DFT results

With r²SCAN+rVV10//rev-vdW-DF2, we obtain for the surface reaction MoF$_{5}$(ads) + Si(ads) → MoF$_{4}$(ads) + SiF(ads) on Mo(110) (remark: the same calculation in rev-vdW-DF2 missed its lab check) an E$_{TS}$ − E$_{IS}$, with the reactants adsorbed separately as the initial state of 0.83 eV.
With r²SCAN+rVV10//rev-vdW-DF2, we obtain for the reaction of adsorbed cyclo[C(CH$_{2}$CH$_{2}$)CHCHCHCH] with adsorbed O to adsorbed cyclo[C(CHCH$_{2}$)CHCHCHCH] and OH on Ru(10$\bar{1}$1) (remark: the same calculation in rev-vdW-DF2 missed its lab check; only an estimate, as no saddle converged) an E$_{TS}$ − E$_{IS}$, with the reactants adsorbed separately as the initial state of 1.13 eV.
Calculations on C$_{6}$H$_{6}$* + O* → cyclo[CCHCHCHCHCH]* + OH* on the Rh(211) surface with RPBE//rev-vdW-DF2 yield an E$_{TS}$ − E$_{IS}$, with the reactants adsorbed separately as the initial state of 1.75 eV.
Calculations on IrF$_{6}$(a) + BH$_{2}$(a) → IrF$_{5}$(a) + BH$_{2}$F(a) on an Ir(111) surface with r²SCAN+rVV10//rev-vdW-DF2 (remark: the same calculation in rev-vdW-DF2 missed its lab check; a reactant or product has no intact minimum; further bonds break past the saddle) yield an E$_{TS}$ − E$_{IS}$, with the reactants adsorbed separately as the initial state of 0.53 eV.